Calculated properties

According to HSE06, SrCsH₂F in P4/mmm, no. 123 (at p = 1.5 GPa) has a calculated bandgap of 3.7 eV.